First-principles data

HfO2 + 12.5 at.% Lu + 12.5 at.% Nb (cation basis), orthorhombic Pbca, antipolar, unstressed, disorder represented by a single Hf24Lu4Nb4O64 quasirandom cell; r2SCAN (remark: not checked against measurements); energy relative to the polar orthorhombic Pca2_1 phase -12.6 meV per formula unit
amorphous In-Ga-Zn oxide (In:Ga:Zn = 5:1:3), O atom (bonded to 3 In and 1 Zn; 2.69 Å from the defect) at an O vacancy holding one H (charge +1; as H on metal; the missing O was bonded to 3 In and 1 Zn; nearest metals In at 1.9 Å, In at 2.5 Å, In at 2.5 Å, Zn at 2.6 Å and In at 3.3 Å); HSE06 on r²SCAN geometries (remark: such values missed their lab check; a learned potential made the glass; includes a lasting rearrangement of the glass); ¹⁷O C_Q 3.10 MHz
zinc-blende GaAs (F-43m), H on As's site, charge -2, H relaxed off the site, like an interstitial beside a vacancy, no free-carrier scattering, 1e20 defects/cm³, 300 K, relaxation-time approximation; r²SCAN + T-matrix and Boltzmann transport (remark: this method missed its lab check on dopants that give free carriers; the defect's scattering is probably a little low; may not be converged in the phonon mesh; rough, as an atom is too loosely held to be harmonic); vibrational frequency below which modes carry 50% of the phonon heat flux 2.2 THz; mean free path below which phonons carry 50% of the heat 21 nm
H-terminated Si(110) (one H per surface Si atom), band of the Si-H stretch of SiH bonded to three Si (the lower in wavenumber of 2 such; one mode per cell) at the reacting site after the step Si-H* + SiMe3(NMe2) → Si-SiMe3* + HNMe2, 1.3 nm² supercell; PBEsol (remark: the product may have lower forms); average bond length for the stretching mode 1.506 Å
Si4O5N2 layer on Si(001), Si dangling bond (backed by three Si, a centre of the Pb family) near the interface, 0.9 Å into the Si from interface 1, total charge +1, reaction: Si-H → bare Si + H in a nearby bond; HSE06 (remark: one path at one site in one model; the products have a lower arrangement; this method missed its lab check); E_TS − E_FS 0.43 eV
Al7BN8 (Cm), Ta substitutional on B (TaB), ordered alloy; HSE06; zero-phonon line for hole capture in charge state +1 2.99 eV; reorganisation energy λ for hole capture by a centre of charge +1 0.85 eV; avg. phonon energy (h⁺ capture at q = +1) 84 meV; lower-bound estimate of the Huang–Rhys parameter S for hole trapping in charge state +1 10.1; classical barrier for nonradiative hole capture in charge state +1 1.34 eV; PL peak position for radiative hole capture by the +1 charge state 2.14 eV
gaseous Ni(N2), name: (dinitrogen)nickel; ωB97M-V without VV10//ωB97X-D3(BJ); dipole moment 2.01 D
fragmentation of adsorbed Al(C2H5)3F into Al(C2H5)2F and C2H5 adspecies on Al-terminated Al3Ti(110); optB88-vdW//rev-vdW-DF2 (remark: the same calculation in rev-vdW-DF2 missed its lab check); activation energy (E_a) relative to the adsorbed reactant state 0.41 eV